Computed values

Calculations on tetragonal Ca6OS7V (space group I4mm) with r2SCAN (remark: doubtful: it includes the strain energy of another functional's geometry) yield a mixing energy relative to Ca6VO8 and Ca6VS8 in the Fm-3m structure of 1.320 meV per atom.